DFT results

compound  space group  theory  remark  formation energy from the elements [eV per atom]
rhombohedral BiSc3S2Te4  R3m, No. 160  SG4  doubtful: it includes the strain energy of another functional's geometry  -1.0
hexagonal Sc3LiIn3Si2  P-62m, No. 189  PET-OMAD-S (machine-learned potential)  -  -0.5